At the r2SCAN+rVV10 level, HgZn4SSe4 (I-4m2) shows an electron effective mass m* of 0.11 m₀.

According to PBEsol+D3, Cs$_2$PbCl$_5$Br (I4mm) has an electron effective mass m* of 0.37 m₀.

According to DFT-PBEsol, HgAlTeBr (P3m1) has an electron effective mass m* of 0.30 m₀.

At the DFT-r2SCAN level, Zn2Ga3AlO8 (R-3m) shows an electron effective mass m* of 0.29 m₀.

According to TASK, CsLiS (P63/mmc) has an electron effective mass m* of 0.57 m₀.

According to DFT-r2SCAN, CaZrGeO5 (C2/c) has an electron effective mass m* of 0.53 m₀.

At the DFT-PBEsol level, ordered LiBa$_{0.5}$Ca$_{0.5}$As (P$\bar{3}$m1) shows an electron effective mass m* of 0.42 m₀.

According to DFT-r2SCAN, MgCdZnS$_3$ (P1) has an electron effective mass m* of 0.22 m₀.